First-principles data

formula & space group & system & experimental value & method & remark & result \\
\hline
Y2Sc5AlN8 & C2/m & O substituting for N (next to 4 Sc and 2 Y), 1 in 16 & - & DFT-PBEsol & - & calculated widest gap near the Fermi level 0.290 eV; calculated gap between filled and empty levels 0.000 eV \\
CrZrTaC3 & Imm2 & - & - & rVV10 & - & calculated band gap 0.0 eV \\
Y3Pt2Au3 & P31m & neutral Au interstitial, 24-atom cell & - & r²SCAN+SOC & - & density of states within about 0.4 eV of the Fermi level 0.502 states/eV per atom \\
CrSi2-type TaGe2 & - & Ni-for-Ge substitution (NiGe) (site 2 of 2), 5.56% Ni-doped & - & DFT-PBEsol & - & density of states within about 0.4 eV of the Fermi level 0.341 states/eV per atom \\
RbAuSeS2 & #15 & - & - & DFT-HSE06 & - & shortest distance between two atoms 2.226 Å \\
Ti2AlC MAX phase & - & Co-for-Ti substitution (CoTi), 1 of 16 replaced & - & vdW-DF3-opt2 & - & density of states within about 0.4 eV of the Fermi level 0.518 states/eV per atom \\
BaSnO3 (barium tin oxide) & #148 & (11-20)-oriented surface, film 11.4 angstroms in thickness & BaSnO3 (Pm-3m): electron affinity = 3.91 eV & HSE12 & - & electron affinity 2.2 eV \\
CsFe2Sb2 (cesium iron antimonide) & #139 & - & - & AM05 & doubtful: the cells may differ in a second way, such as a distortion that only some of them made, so their differences needn't come from the stated change & density of states within about 0.4 eV of the Fermi level 0.620 states/eV per atom; spin polarisation near the Fermi level 14.29 %; largest spin moment on one atom 1.939 μB \\
Ag-Sn compound AgSn5 & #69 & Cd-for-Ag substitution (CdAg), 1 of 4 replaced & - & rev-vdW-DF2 & doubtful: it includes the strain energy of another functional's geometry & substitution energy 0.1 eV \\
TaMo3S4Se4 & - & P substituting for S (site 2 of 4) in a sheet, 1 in 12 & - & GFN1-xTB (tight binding) & - & density of states within about 0.4 eV of the Fermi level 0.514 states/eV per atom \\
Ta-W-Mo compound Ta6W5Mo & #71 & (010)-oriented surface, film 13.6 angstroms in thickness & - & DFT-PBEsol & - & calculated band gap 0.0 eV \\
CaRuSn & P4/nmm & (100) surface, 13.5 Å film & - & DFT-PBEsol & - & density of states within about 0.2 eV of the Fermi level 0.657 states/eV per atom \\
Cd3HgS3Se & #8 & Ga-for-Hg substitution (GaHg), 1 of 4 replaced & - & r²SCAN+D3(BJ) & doubtful: it includes the strain energy of another functional's geometry & substitution energy -0.3 eV \\
NpS2 (neptunium sulfide) & #129 & (001)-oriented surface, film 14.9 angstroms in thickness & - & DFT-PBEsol & - & mean distance to the nearest neighbour 2.761 Å; distance between the film's outermost nuclei 12.98 Å; shortest distance between two atoms 2.725 Å \\
Ca3Ga2Ge4 (calcium gallium germanide) & #12 & - & - & DFT-PBEsol & - & lowest optical phonon at the zone centre (negative if imaginary) 55.99 cm⁻¹ \\
Ca2MnNi3As4 (calcium manganese nickel arsenide) & #21 & Sc-for-Ca substitution (ScCa), 1 of 6 replaced & - & DFT-PBEsol & - & density of states within about 0.4 eV of the Fermi level 0.505 states/eV per atom; spin polarisation near the Fermi level -3.04 %; net spin moment of the cell 10.15 μB; largest spin moment on one atom 3.218 μB \\
211 MAX phase Nb2AlC & - & Ca-for-Nb substitution (CaNb), 1 of 16 replaced & - & DFT-PBEsol & - & substitution energy 2.2 eV \\
Co-Pd-Ni compound Co2Pd2Ni5 & #12 & - & - & MACE-MPA-0 (machine-learned potential) & - & formation energy 0.0 eV/atom \\
Sn3Ge5Se2Te6 & Cm & neutral Sn vacancy (site 3 of 3), 48-atom cell, from the pure elements & - & N12 & doubtful: it includes the strain energy of another functional's geometry & formation energy 0.8 eV \\
Ba4SeTe3 & #47 & neutral Ba vacancy (VBa) (site 1 of 3), 32-atom supercell & - & HSE12 & doubtful & net spin moment of the cell 2 μB \\
La-Rh-Au compound La2Rh2Au & #127 & (100)-oriented surface, film 11.1 angstroms in thickness & - & DFT-PBEsol & - & work function 3.0 eV \\
OsOF3 & #63 & sheet, 1 monolayer & - & r²SCAN+D3(BJ)-ATM & doubtful: the average over energy may be far from the value at the Fermi level itself, and can even change the other way & density of states within about 0.2 eV of the Fermi level 0.163 states/eV per atom \\
Cd4Mg3ZnO8 (cadmium magnesium zinc oxide) & #1 & - & - & DFT (LDA) & doubtful: it includes the strain energy of another functional's geometry & energy of mixing from CdZnO2 and CdMgO2 in the Cm structure 0.045 meV/atom \\
FePt6Cu & P4/mmm & Ru substituting for Fe, 1 in 4 & - & DFT-r2SCAN & - & density of states within about 0.4 eV of the Fermi level 0.820 states/eV per atom; spin polarisation near the Fermi level -3.57 %; net spin moment of the cell 16.98 μB; largest spin moment on one atom 3.579 μB \\
Zn2Si2PAs3 & #5 & Te-for-P substitution (TeP), 1 of 4 replaced & - & DFT-HSE06 & - & substitution energy 1.8 eV \\
K2OsO2Cl4 & #139 & - & a = 6.991, c = 8.752 Å (tetragonal, X-ray diffraction) & DFT-HSE06 & - & lattice constant a 7.129 Å; lattice constant c 8.849 Å \\
Mg-Pd-Bi compound Mg4PdBi & #15 & (001)-oriented surface, film 10.5 angstroms in thickness & - & DFT-r2SCAN & - & mean distance to the nearest neighbour 2.685 Å; distance between the film's outermost nuclei 9.265 Å; shortest distance between two atoms 2.569 Å \\
M'-type LuTaO4 & - & Te-for-Lu substitution (TeLu), 1 of 4 replaced & - & DFT-HSE06 & - & calculated widest gap near the Fermi level 3.528 eV; calculated gap between filled and empty levels 0.316 eV; net spin moment of the cell 1 μB; largest spin moment on one atom 0.522 μB \\
MgCd3Sn2O8 (magnesium cadmium tin oxide) & #6 & - & - & DFT-PBEsol & - & volume 12 Å³/atom \\
BaO2 (barium oxide) & #64 & F-for-O substitution (FO) (site 1 of 2), 1 of 16 replaced & - & r²SCAN+D3(BJ) & - & net spin moment of the cell 1 μB; largest spin moment on one atom 0.264 μB \\
YRu4P2 (yttrium ruthenium phosphide) & #136 & Fe-for-Ru substitution (FeRu), 1 of 16 replaced & - & DFT-r2SCAN & - & lattice constant a 7.426 Å; lattice constant c 3.762 Å; mean distance from the doped site to its 9 nearest neighbours 2.568 Å; change in volume per atom -0.387 % \\
4Hb-TaSe2 & - & vanadium-for-Ta substitution (site 2 of 2), 6.25% V-doped & - & rVV10 & doubtful & net spin moment of the cell 2.469 μB \\